DFT results

Task: estimate the hybrid DFT (HSE06) result for V_O–2F complex near the interface of a-HfO2 on a-In2O3 (within non-crystalline In2O3, 1.3 Å from interface no. 1) (remark: one site in one model; a nearby site is lower; a lower state of another sort isn't counted; a lower structure may be missing; not checked against measurements).
Answer: F binding energy, positive when bound, referenced to 2 separate F_i 5.8 Å into a-In2O3, E_F at the VBM of a-In2O3 -4.09 eV, E_bind (>0 if bound) with respect to 2 separate F_i at 5.8 Å inside a-In2O3, E_F at the a-In2O3 mid-gap -0.01 eV and binding energy (positive if bound) relative to 2 separate atoms of interstitial F 5.8 Å into the amorphous In2O3, Fermi level at the CBM of amorphous In2O3 1.21 eV